First-principles data

[r²SCAN] La3CdAlS7 (P63, No. 173), 600 K: third- to second-order force ratio F_3/F_2 in percent at classical thermal displacements = 25, percentage share of four-phonon interactions in the scattering of heat-conducting phonons = 11, percentage contribution of tunneling to thermal conductivity = 31
[r²SCAN] In2RhS4 (Imma, No. 74), 300 K: third- to second-order force ratio F_3/F_2 in percent at classical thermal displacements = 19, percentage share of four-phonon interactions in the scattering of heat-conducting phonons = 5, percentage contribution of tunneling to thermal conductivity = 5
[r²SCAN] Na6WO6 (R-3), at 300 K: third- to second-order force ratio F_3/F_2 in percent at classical thermal displacements = 20, percentage share of four-phonon interactions in the scattering of heat-conducting phonons = 7, percentage contribution of tunneling to thermal conductivity = 10
[r2SCAN+rVV10] CuOsCl6 (C2/m, No. 12), 300 K: third- to second-order force ratio F_3/F_2 in percent at classical thermal displacements = 18, percentage share of four-phonon interactions in the scattering of heat-conducting phonons = 25, percentage contribution of tunneling to thermal conductivity = 4
[r²SCAN] Ni3PtSi4 (P21/m, No. 11), 600 K: third- to second-order force ratio F_3/F_2 in percent at classical thermal displacements = 26, percentage share of four-phonon interactions in the scattering of heat-conducting phonons = 6, percentage contribution of tunneling to thermal conductivity = 9
[r2SCAN+rVV10] MnGaSe3 (Cmc21), at 600 K: third- to second-order force ratio F_3/F_2 in percent at classical thermal displacements = 28, percentage share of four-phonon interactions in the scattering of heat-conducting phonons = 13, percentage contribution of tunneling to thermal conductivity = 7
[r²SCAN] MgTi4(PO4)6 (R-3), at 300 K: third- to second-order force ratio F_3/F_2 in percent at classical thermal displacements = 13, percentage share of four-phonon interactions in the scattering of heat-conducting phonons = 16, percentage contribution of tunneling to thermal conductivity = 23
[r2SCAN+U] Ba2CaCuCr2F14 (C2/c), at 300 K: third- to second-order force ratio F_3/F_2 in percent at classical thermal displacements = 19, percentage share of four-phonon interactions in the scattering of heat-conducting phonons = 14, percentage contribution of tunneling to thermal conductivity = 34
[r2SCAN+U] ZnNiPtO4 (Imma, No. 74), 600 K: third- to second-order force ratio F_3/F_2 in percent at classical thermal displacements = 21, percentage share of four-phonon interactions in the scattering of heat-conducting phonons = 10, percentage contribution of tunneling to thermal conductivity = 3
[r²SCAN] Li6Sr3Ta2O11 (Pmma, No. 51), 300 K: third- to second-order force ratio F_3/F_2 in percent at classical thermal displacements = 18, percentage share of four-phonon interactions in the scattering of heat-conducting phonons = 7, percentage contribution of tunneling to thermal conductivity = 24
[r²SCAN] double perovskite Ba2LuRuO6, 300 K: third- to second-order force ratio F_3/F_2 in percent at classical thermal displacements = 16, percentage share of four-phonon interactions in the scattering of heat-conducting phonons = 13, percentage contribution of tunneling to thermal conductivity = 3
[r2SCAN+rVV10] BiAuO3 (Pnma, No. 62), 600 K: third- to second-order force ratio F_3/F_2 in percent at classical thermal displacements = 21, percentage share of four-phonon interactions in the scattering of heat-conducting phonons = 10, percentage contribution of tunneling to thermal conductivity = 13
[r²SCAN] SrCa3Si2 (Pmc21, No. 26), 600 K: third- to second-order force ratio F_3/F_2 in percent at classical thermal displacements = 24, percentage share of four-phonon interactions in the scattering of heat-conducting phonons = 16, percentage contribution of tunneling to thermal conductivity = 30
[r2SCAN+U] Ba2CoTeO6 (Fm-3m, No. 225), 300 K: third- to second-order force ratio F_3/F_2 in percent at classical thermal displacements = 18, percentage share of four-phonon interactions in the scattering of heat-conducting phonons = 10, percentage contribution of tunneling to thermal conductivity = 4
[r²SCAN] MgCdS2 (P3m1, No. 156), 300 K: third- to second-order force ratio F_3/F_2 in percent at classical thermal displacements = 23, percentage share of four-phonon interactions in the scattering of heat-conducting phonons = 17, percentage contribution of tunneling to thermal conductivity = 0.00
[r²SCAN] rhombohedral MoB2, 600 K: third- to second-order force ratio F_3/F_2 in percent at classical thermal displacements = 18, percentage share of four-phonon interactions in the scattering of heat-conducting phonons = 4, percentage contribution of tunneling to thermal conductivity = 1
[r²SCAN] Ta2NiRuSn2 (I-42d), at 300 K: third- to second-order force ratio F_3/F_2 in percent at classical thermal displacements = 12, percentage share of four-phonon interactions in the scattering of heat-conducting phonons = 2, percentage contribution of tunneling to thermal conductivity = 2
[r2SCAN+rVV10] Ba2AsP (Cm, No. 8), 600 K: third- to second-order force ratio F_3/F_2 in percent at classical thermal displacements = 30, percentage share of four-phonon interactions in the scattering of heat-conducting phonons = 14, percentage contribution of tunneling to thermal conductivity = 7
[r2SCAN+rVV10] Ca4AsNTe (Cmcm, No. 63), 300 K: third- to second-order force ratio F_3/F_2 in percent at classical thermal displacements = 16, percentage share of four-phonon interactions in the scattering of heat-conducting phonons = 18, percentage contribution of tunneling to thermal conductivity = 13
[r2SCAN+rVV10] AsI3 (R-3, No. 148), 300 K: third- to second-order force ratio F_3/F_2 in percent at classical thermal displacements = 21, percentage share of four-phonon interactions in the scattering of heat-conducting phonons = 16, percentage contribution of tunneling to thermal conductivity = 15
[r²SCAN] Ca2YbRuO6 (P21/c, No. 14), 600 K: third- to second-order force ratio F_3/F_2 in percent at classical thermal displacements = 22, percentage share of four-phonon interactions in the scattering of heat-conducting phonons = 16, percentage contribution of tunneling to thermal conductivity = 28
[r²SCAN] stannite CuZn2GaSe4, 300 K: third- to second-order force ratio F_3/F_2 in percent at classical thermal displacements = 21, percentage share of four-phonon interactions in the scattering of heat-conducting phonons = 13, percentage contribution of tunneling to thermal conductivity = 2
[r²SCAN] defect chalcopyrite HgGa2S4, 300 K: third- to second-order force ratio F_3/F_2 in percent at classical thermal displacements = 19, percentage share of four-phonon interactions in the scattering of heat-conducting phonons = 16, percentage contribution of tunneling to thermal conductivity = 3
[r²SCAN] ZnInCrS4 (Imma, No. 74), 600 K: third- to second-order force ratio F_3/F_2 in percent at classical thermal displacements = 25, percentage share of four-phonon interactions in the scattering of heat-conducting phonons = 11, percentage contribution of tunneling to thermal conductivity = 7
[r2SCAN+U] CrSnO(BO3) (Pnma, No. 62), 300 K: third- to second-order force ratio F_3/F_2 in percent at classical thermal displacements = 13, percentage share of four-phonon interactions in the scattering of heat-conducting phonons = 4, percentage contribution of tunneling to thermal conductivity = 3
[r²SCAN] LaBS3 (Pna21, No. 33), 600 K: third- to second-order force ratio F_3/F_2 in percent at classical thermal displacements = 23, percentage share of four-phonon interactions in the scattering of heat-conducting phonons = 13, percentage contribution of tunneling to thermal conductivity = 27
[r2SCAN+rVV10] Cs2CoFeS4 (Fddd, No. 70), 300 K (remark: These force constants put the top of the spectrum at 387 cm⁻¹, where frozen waves give 444, so the fit is doubtful): third- to second-order force ratio F_3/F_2 in percent at classical thermal displacements = 24, percentage share of four-phonon interactions in the scattering of heat-conducting phonons = 10, percentage contribution of tunneling to thermal conductivity = 10
[r²SCAN] Ta2Ir2GaSb (I-42d), at 300 K: third- to second-order force ratio F_3/F_2 in percent at classical thermal displacements = 12, percentage share of four-phonon interactions in the scattering of heat-conducting phonons = 4, percentage contribution of tunneling to thermal conductivity = 1
[r2SCAN+U] Ni2FeTaO6 (R3, No. 146), 600 K: third- to second-order force ratio F_3/F_2 in percent at classical thermal displacements = 22, percentage share of four-phonon interactions in the scattering of heat-conducting phonons = 8, percentage contribution of tunneling to thermal conductivity = 13
[r2SCAN+rVV10] Ga4Sb3As (I-42m), at 600 K: third- to second-order force ratio F_3/F_2 in percent at classical thermal displacements = 24, percentage share of four-phonon interactions in the scattering of heat-conducting phonons = 20, percentage contribution of tunneling to thermal conductivity = 2
[r²SCAN] double perovskite Ba2ScSbO6, 600 K: third- to second-order force ratio F_3/F_2 in percent at classical thermal displacements = 20, percentage share of four-phonon interactions in the scattering of heat-conducting phonons = 12, percentage contribution of tunneling to thermal conductivity = 10
[r²SCAN] ZnGa2Se2S2 (C2), at 600 K: third- to second-order force ratio F_3/F_2 in percent at classical thermal displacements = 25, percentage share of four-phonon interactions in the scattering of heat-conducting phonons = 13, percentage contribution of tunneling to thermal conductivity = 3